First-principles data

At the r²SCAN level, a Ca2Pd2Cd(112) slab (Immm, No. 71) shows a specific surface energy of 0.8 J/m². According to r2SCAN+rVV10, a LiMgPtSn(331) slab (F-43m, No. 216) has a specific surface energy of 1.1 J/m². According to r2SCAN+rVV10, a La4Lu(121) slab (I4/m, No. 87) has a specific surface energy of 0.9 J/m². According to r2SCAN+rVV10, a Th2Ir(21-30) slab (P6/mmm, No. 191) has a specific surface energy of 1.0 J/m². According to r2SCAN+rVV10, a LaAcTh4(0001) slab (P3m1, No. 156) has a specific surface energy of 0.8 J/m². At the r²SCAN level, a TiP2(101) slab (Pnma, No. 62) shows a specific surface energy of 1.2 J/m². According to r²SCAN, a BaRu2GeAs(001) slab (I4mm, No. 107) (another cut) has a specific surface energy of 0.9 J/m². At the r²SCAN level, an ordered Cs0.5Na0.5Pd2P2(001) slab (P4/mmm, No. 123) (another cut) shows a specific surface energy of 0.5 J/m². At the r2SCAN+rVV10 level, a PoO2(110) slab (Fm-3m, No. 225) (remark: perhaps lowered by a distortion) shows a specific surface energy of 0.8 J/m². At the r²SCAN level, a rocksaline MgWN2(10-11) slab (remark: may be polar) shows a specific surface energy of 3.1 J/m². According to r²SCAN, the (001) surface of CaLa3AlSi5 (Amm2) has a specific surface energy of 0.6 J/m². According to GGA-PBE, a CeZr3(221) slab (Pm-3m, No. 221) (remark: perhaps lowered by a distortion) has a specific surface energy of 1.3 J/m². According to r²SCAN, a ZnGa8As9(100) slab (I-4m2, No. 119) has a specific surface energy of 0.7 J/m². At the GGA-PBE level, a Ca2AuN(021) slab (Cmcm, No. 63) shows a specific surface energy of 0.7 J/m². According to GGA-PBE, a CrB-type ThPt(010) slab has a specific surface energy of 1.1 J/m². At the r2SCAN+rVV10 level, the (110) surface of PbSiO4 (I41/amd) shows a specific surface energy of 1.1 J/m². At the r2SCAN+rVV10 level, a rocksalt InN(210) slab (Fm-3m, No. 225) shows a specific surface energy of 1.6 J/m². At the r²SCAN level, a BaNiGe(201) slab (Pnma, No. 62) (no spin) shows a specific surface energy of 0.7 J/m². According to r²SCAN, the (111) surface of CaZrNi4 (F-43m) (no spin) has a specific surface energy of 1.5 J/m². At the r2SCAN+rVV10 level, an InSnAsO6(10-11) slab (P312, No. 149) (remark: may be polar) shows a specific surface energy of 1.3 J/m². At the r²SCAN level, a W12ZnC11(0001) slab (P-6m2, No. 187) shows a specific surface energy of 1.9 J/m². At the r²SCAN level, a (211) slab of tiemannite (HgSe) shows a specific surface energy of 0.2 J/m². According to r2SCAN+rVV10, a LiCuO2(100) slab (Cmme, No. 67) has a specific surface energy of 0.7 J/m². According to r²SCAN, a LaRu3Si2(11-21) slab (P6/mmm, No. 191) has a specific surface energy of 1.8 J/m².